According to r2SCAN+rVV10, CH3F adsorbed on a bare CoSi2(111) slab with a Si-Co-Si surface trilayer (adsorbed without dissociation, 0.91/nm²) (remark: not checked against measurements) has an adsorption energy, defined as E(adsorbate/surface) − E(surface) − E(free adsorbate) of -0.20 eV. At the r2SCAN+rVV10 level, Sn(NMe2)4 adsorbed on TiN(111), with a full layer of O in the places of the next N (coverage 1.08 per nm², intact) (remark: not checked against measurements; an idealized termination; a bond of the surface opens) shows an adsorption energy, defined as E(adsorbate/surface) − E(surface) − E(free adsorbate) of -1.75 eV.